Calculated properties

Calculations on Sn₄Se₅S₃ [Cm] (-1% biaxial strain in the (010) plane) with PET-MAD-S 1.6 (machine-learned potential) yield a total energy per atom referenced to zero strain of 1.511 meV atom⁻¹ and a mean biaxial stress (tension positive) of -0.919 GPa.
With PW91, we obtain for t-hafnium oxide (-3% biaxial strain in the (001) plane) a total energy per atom referenced to zero strain of 37.52 meV atom⁻¹ and a mean biaxial stress (tension positive) of -18.43 GPa.
With GFN1-xTB (tight binding), we obtain for Al₇PAs₆ [Imm2] (-0.5% biaxial strain in the (001) plane) a total energy per atom referenced to zero strain of 0.287 meV atom⁻¹ and a mean biaxial stress (tension positive) of -0.421 GPa.
With EAM (force field), we obtain for intermetallic Fe₃CoPtNi [P3m1] (-0.75% biaxial strain in the (0001) plane) a total energy per atom referenced to zero strain of 1.716 meV atom⁻¹ and a mean biaxial stress (tension positive) of -3.228 GPa.
Calculations on the copper tin oxide CuSnO₂ [P4mm] (+1.5% biaxial strain in the (001) plane) with DFT-LDA yield a total energy per atom referenced to zero strain of 4.974 meV atom⁻¹ and a mean biaxial stress (tension positive) of 3.338 GPa.
Calculations on NaLiTaVO₆ [R3] (+2.4% biaxial strain in the (11-20) plane) with PET-OMAD-S+D3(BJ) (machine-learned potential) yield a total energy per atom referenced to zero strain of 8.136 meV atom⁻¹ and a mean biaxial stress (tension positive) of 5.035 GPa.
With DFT-LDA, we obtain for Li2AgSb [Cmcm] (+0.8% biaxial strain in the (001) plane) a total energy per atom referenced to zero strain of 0.544 meV atom⁻¹ and a mean biaxial stress (tension positive) of 0.570 GPa.
Calculations on a 2D slab of germanium selenide (GeSe) (+0.75% uniaxial strain along a shortest lattice vector) with PET-OMat-S (machine-learned potential) yield a total energy per atom referenced to zero strain of 0.221 meV atom⁻¹ and a uniaxial stress as force per unit width (positive for tension) of 0.182 N/m.
With PBE+D3(BJ), we obtain for Sn₃Se₄Te₂ [P3̄m1] (-1% biaxial strain in the (0001) plane) a total energy per atom referenced to zero strain of 1.560 meV atom⁻¹ and a mean biaxial stress (tension positive) of -0.935 GPa.
With DFT-LDA, we obtain for Pb3MgSnS5 [I4mm] (+2% biaxial strain in the (100) plane) a total energy per atom referenced to zero strain of 6.227 meV atom⁻¹ and a mean biaxial stress (tension positive) of 2.051 GPa.
Calculations on aluminum nitride (AlN) (-2% biaxial strain in the (0001) plane) with DFT (PBE) yield a total energy per atom referenced to zero strain of 12.57 meV atom⁻¹ and a mean biaxial stress (tension positive) of -9.676 GPa.
With WC, we obtain for a 2D slab of TiSn₂S₃Se₃ (+0.5% uniaxial strain along a shortest lattice vector) a total energy per atom referenced to zero strain of 0.093 meV atom⁻¹ and a uniaxial stress as force per unit width (positive for tension) of 0.264 N/m.
With SevenNet-l3i5+D3(BJ) (machine-learned potential), we obtain for cubic perovskite KMgF3 [Pm-3m] (+1% biaxial strain in the (110) plane, other dimensions held) a total energy per atom referenced to zero strain of 1.354 meV atom⁻¹ and a mean biaxial stress (tension positive) of 1.632 GPa.
Calculations on Ba6In2NF [Fm-3m] (-2.4% uniaxial strain along [001]) with PET-MAD-S 1.6 (machine-learned potential) yield a total energy per atom referenced to zero strain of 3.008 meV atom⁻¹ and a σ (uniaxial, tension positive) of -1.212 GPa.
With PET-OMat-S (machine-learned potential), we obtain for Ti4Co5Ni [P4/mmm] (+1% biaxial strain in the (110) plane) a total energy per atom referenced to zero strain of 2.226 meV atom⁻¹ and a mean biaxial stress (tension positive) of 2.734 GPa.
Calculations on Cr3Si-type V₃Pt (-1.5% biaxial strain in the (110) plane) with MEAM (force field) yield a total energy per atom referenced to zero strain of 4.710 meV atom⁻¹ and a mean biaxial stress (tension positive) of -3.654 GPa.
With r2SCAN meta-GGA, we obtain for the indium gallium aluminum nitride In₄Ga₃AlN₈ [P3m1] (-0.5% biaxial strain in the (11-20) plane) a total energy per atom referenced to zero strain of 0.724 meV atom⁻¹ and a mean biaxial stress (tension positive) of -1.552 GPa.
Calculations on In8P3As5 [Pm] (+2% biaxial strain in the (001) plane) with DFT (PBEsol) yield a total energy per atom referenced to zero strain of 7.562 meV atom⁻¹ and a mean biaxial stress (tension positive) of 2.217 GPa.
Calculations on intermetallic Ni₃Al₄ [C2/m] (-1.6% uniaxial strain along [100]) with EAM (force field) yield a total energy per atom referenced to zero strain of 1.405 meV atom⁻¹ and a σ (uniaxial, tension positive) of -1.924 GPa.
Calculations on Si3C [R3m] (-3% uniaxial strain along [0001]) with r2SCAN meta-GGA (remark: doubtful) yield a total energy per atom referenced to zero strain of 13.03 meV atom⁻¹.
Calculations on the cesium lead tin bromide Cs₂PbSnBr₆ [P4/mmm] (+3.6% uniaxial strain along [100], other dimensions held) with DFT (PBE) yield a total energy per atom referenced to zero strain of 6.181 meV atom⁻¹ and a σ (uniaxial, tension positive) of 1.254 GPa.
Calculations on Bi₅AsSe₃Te₃ [P3m1] (+3% biaxial strain in the (0001) plane) with GFN1-xTB (tight binding) yield a total energy per atom referenced to zero strain of 9.482 meV atom⁻¹ and a mean biaxial stress (tension positive) of 1.834 GPa.
Calculations on L10 NiCu (+3% biaxial strain in the (100) plane) with EAM (force field) yield a total energy per atom referenced to zero strain of 18.52 meV atom⁻¹ and a mean biaxial stress (tension positive) of 8.255 GPa.
With MACE-MPA-0 (machine-learned potential), we obtain for Pb₂SnS₂Se [Imm2] (+3% biaxial strain in the (001) plane, other dimensions held) a total energy per atom referenced to zero strain of 14.69 meV atom⁻¹ and a mean biaxial stress (tension positive) of 2.652 GPa.